DFT results

With HSE06 on r2SCAN geometries, we obtain for a Zn atom (bonded to 4 O; 3.66 Å from the defect) at interstitial H (charge -1; as a hydroxyl; nearest metals Zn at 2.3 Å, Zn at 2.5 Å, Zn at 2.7 Å, In at 2.7 Å and In at 2.7 Å) in amorphous In-Zn-O with In:Zn = 1:3 (remark: such values missed their lab check; a learned potential made the glass; it may ionize in a larger cell; metals trap two of the electrons, and in HSE06 such forms are almost never as stable as charge +1) a QCC C_Q for Zn-67 of 11.2 MHz.